| Crystal | Symmetry | System | Theory | Remark | Result |
|---|---|---|---|---|---|
| (10-10)-oriented trigonal F6 Hg2 Nb1 surface | P-31m | 4.3-Å-thick slab | GGA-PBEsol | - | E<sub>surf</sub> 0.28 J/m2 |
| monoclinic ordered WSe<sub>0.5</sub>Te<sub>1.5</sub> | P2/m | 2D form, 1L | TASK | doubtful | EA 3.49 eV |
| orthorhombic ordered Hf<sub>0.5</sub>Zr<sub>0.5</sub>Cu<sub>3</sub> | Pmm2 | neutral copper vacancy defect (site 4 of 4), 32-site supercell | r²SCAN | - | D(E) averaged from about 0.4 eV below to about 0.4 eV above E<sub>F</sub> 0.489 states/eV per atom |
| Ba3Cu2O6 | I4/mmm | - | MACE-MPA-0 (machine-learned potential) | - | lowest optical phonon frequency at Γ (imaginary shown as negative) 63.74 1/cm |
| orthorhombic Ca1 Sb4 V3 | Fmmm | substitutional tin impurity at the antimony site (6-fold site), 1 out of 16 | r2SCAN+SOC | doubtful: it includes the strain energy of another functional's geometry | energy of substitution -0.15 eV |
| orthorhombic Co2 Ni5 Pd1 | Pbam | - | GGA-PBEsol | - | D(E) averaged from about 0.4 eV below to about 0.4 eV above E<sub>F</sub> 1.367 states/eV per atom; DOS spin polarization near E<sub>F</sub> -73.52 %; maximum site-projected spin moment 1.767 μ_B |
| orthorhombic In6 N1 P1 Sb4 | Pmm2 | neutral indium vacancy defect (next to 2 N), 24-site supercell | LDA | - | D(E) averaged from about 0.4 eV below to about 0.4 eV above E<sub>F</sub> 0.315 states/eV per atom |
| spinel MgV<sub>2</sub>O<sub>4</sub> | - | substitutional calcium impurity at the vanadium site, with 25% calcium | GGA-PBEsol | not the ground state | D(E) averaged from about 0.4 eV below to about 0.4 eV above E<sub>F</sub> 0.520 states/eV per atom; DOS spin polarization near E<sub>F</sub> 90.80 %; total spin magnetic moment of the cell 5 μ_B; maximum site-projected spin moment 1.316 μ_B |